Task: estimate the r²SCAN result for In$_2$PbI$_5$Cl in P1, triclinic.
Answer: effective mass of electrons 1.15 mₑ

Task: estimate the GGA-PBEsol result for MgTiPtCu in F$\bar{4}$3m, cubic.
Answer: ΔH$_f$ -0.52 eV per atom

Q: What does HSE06 give for AlB$_4$N$_5$ in I$\bar{4}$, tetragonal (pressure: 8 GPa)?
A: The theoretical band gap E$_g$ is 5.41 eV.

Task: estimate the r²SCAN result for scheelite ZrGeO$_4$ (ε$_{biax}$ = +1.5% in the (001) plane).
Answer: E(ε) − E(0) 6.819 meV per atom and average in-plane normal stress (+ tensile, − compressive) 6.823 GPa

Q: What does r²SCAN give for WCo$_8$ in I4/mmm, tetragonal (remark: doubtful)?
A: The softest optical mode frequency at q = 0 (negative if unstable) is 133.1 cm⁻¹.

Task: estimate the SevenNet-0 (machine-learned potential) result for Li$_2$AlRhO$_4$ in P2/m, monoclinic.
Answer: mean atomic volume 9.1 Å³/atom

Task: estimate the HSE06 result for Hf$_2$Ge in I4/mcm, tetragonal (+4.5% [001]/[110] shear strain) (remark: without LO-TO splitting).
Answer: highest Γ-point phonon frequency 253 cm⁻¹

Q: What does HSE06 give for V5Pt3 in P-4m2?
A: The theoretical band gap E$_g$ is 0.00 eV.

Task: estimate the r2SCAN+D3(BJ)-ATM result for ZnCd4S2Se3 in R3m (remark: doubtful: it includes the strain energy of another functional's geometry).
Answer: ΔH$_f$ -0.77 eV per atom

Task: estimate the MACE-MPA-0 (machine-learned potential) result for Y$_2$AgC in R$\bar{3}$m, rhombohedral.
Answer: mean atomic volume 21.5 Å³/atom

Task: estimate the Tersoff (force field) result for wurtzite Si$_{0.5}$Ge$_{0.5}$ (pressure: 1.5 GPa).
Answer: mean atomic volume 20.9 Å³/atom

Q: What does GGA-PBEsol give for MgGa$_2$O$_4$ in Cmcm, orthorhombic?
A: The effective mass of electrons is 0.26 mₑ.